Sc2In2AlGaN6 (space group No. 25), Cd on the In site (Cd_In) (site 2 of 2), 1 in 4 by SevenNet-0 (machine-learned potential) -> substitution energy E_sub 0.50 eV
HfZr2N4 (hafnium zirconium nitride) (space group No. 122) by DFT-PBEsol -> E_f -1.44 eV per atom